Computed values

TASK on r2SCAN geometries gives O-doped AlP (F-43m, 3.8×10²⁰ cm⁻³, 1.56% of P sites substituted) (periodic impurity array (q = 0), undoped r2SCAN latt. params., site sym. 3m, w/o SOC) (remark: not checked against measurements) a proportion of the CBM wavefunction residing on O of 0.9 % and a conduction band edge spin splitting (minority minus majority) of -0.040 eV.